DFT results

| crystal | symmetry | system | method | result |
|---|---|---|---|---|
| LaIn | Imma | - | DFT-r2SCAN | D(E) averaged from about 0.2 eV below to about 0.2 eV above E$_F$ 0.454 states/eV per atom; mean magnitude of the group velocity on the Fermi surface 5.137 10⁵ m/s; orientationally averaged unscreened plasma frequency 3.468 eV; (ρλ)_avg over directions 24.49 10⁻¹⁶ Ω m² |
| YLuAl2 | P4/mmm | - | DFT (LDA) | D(E) averaged from about 0.4 eV below to about 0.4 eV above E$_F$ 0.417 states/eV per atom; E$_{mix}$ (ref. YAl and LuAl, both Pm-3m) 7.823 meV per atom |
| Pt$_8$NiAg | P2/m | - | DFT-PBEsol | heat of formation 0.0 eV per atom |
| PbSnSe$_2$ | P4/mmm | under biaxial strain of +0.8% in the (001) plane | r2SCAN+SOC | total energy per atom referenced to zero strain 1.495 meV per atom; average in-plane stress (tensile positive) 1.079 GPa |
| AlGaN2 | R-3m | - | DFT-HSE06 | theoretical band gap 3.7 eV |
| Cs$_2$SrMgBr$_6$ | Fm-3m | - | AM05+U | Hill-averaged shear modulus G$_H$ 10.25 GPa; polycrystalline Young's modulus (Hill) 26.36 GPa; elastic constant C$_{11}$ 40.89 GPa; elastic constant C$_{12}$ 10.32 GPa; elastic constant C$_{44}$ 7.80 GPa |
| CsPdCl3 | C2/m | - | DFT-HSE06 | heat of formation -1.3 eV per atom |
| Ba$_2$SrZrAl$_2$O$_9$ | P-3m1 | - | MACE-MPA-0 (machine-learned potential) | heat of formation -2.9 eV per atom |
| La$_2$W$_4$Si$_3$GeC$_2$ | I4mm | - | DFT-r2SCAN | heat of formation -0.4 eV per atom |
| Ba$_2$AgAu | P3m1 | - | DFT-PBEsol | volume 41 Å³/atom |
| Ge$_4$Si | R3m | - | DFT-PBEsol | lowest zone-centre optic mode frequency (negative when imaginary) 46.63 cm^-1 |
| LiRhIn$_2$ | Fm-3m | - | DFT-HSE06 | volume 17 Å³/atom |